[r2SCAN] RuCO3 [R-3c]: atomic volume = 9.3 Å³/atom
[r2SCAN+rVV10] β-ZrNiH [Cmcm], (010) facet, no spin: WF = 3.73 eV
[HSE06] ordered K0.5Na0.5Po [P6_3/mmc]: theoretical bandgap energy = 0.45 eV
[r2SCAN] Pb7Ge2Te10 [R-3m]: atomic volume = 33.2 Å³/atom
[VASP (PBEsol)] silicon (dopant: boron, concentration: 10^18.7 atoms/cm³, growth temperature: 900 °C): log10 of the free hole concentration p in cm⁻³ = 18.70, supersaturation of the dopant = -0.257 eV
[r2SCAN+U] CsCo2O4 [I-4]: formation energy per atom = -1.17 eV atom⁻¹
[our DFT code (PBEsol)] HfO2: monoclinic HfO2 with 1 C and 1 F added, and 3 O removed, in charge state −1, structure 30e0c3: net change in energy since the start = -0.29 eV
[r2SCAN+rVV10] LuInSe2 [R-3m], (0001) surface: VBM depth below vacuum = 4.42 eV
[r2SCAN] NpHg2Cd2 [C2/m]: largest atom-resolved magnetic moment = 3.94 μB, magnetization = 0.00 T, abs(P(EF)) = 0.0 %, FM stabilisation energy against the most favourable competing order = -7 meV per magnetic atom
[HSE06] HfO2:Zr (2 nm, uncomplexed Zr) on SiO2 (1.6 nm) with dipole = +0.3 V: binding energy E_bind = 0.000 eV
[our DFT code (PBEsol)] GaN: the GaN(10−10) surface with 1 Ga and 4 H added, structure 07ff36: net change in energy since the start = -0.72 eV
[r2SCAN+rVV10] TlBiO2 [P21/m]: magnetization M = 0.00 μ_B/atom
[our DFT code (r2SCAN)] CdTe–10% MgTe solid solution with 10^17.4 cm⁻³ As doping, grown at 420 °C (anion share 0.2) (remark: in holes, at the solubility limit): log10 of the doping limit in cm⁻³ = 18.06
[r2SCAN] SiAs2O7 [P63/m]: theoretical smallest direct band-gap energy Eg,dir = 4.22 eV
[r2SCAN] Li3Pd2H2 [I4/mmm]: magnetization M = 0.00 μ_B/atom
[r2SCAN] BaPdAl [P6_3/mmc]: ρ = 5.33 g/cm^3, formation energy with respect to competing phases = 103 meV atom⁻¹, cohesive energy = 3.78 eV atom⁻¹, DOS at EF = 0.73 per eV per atom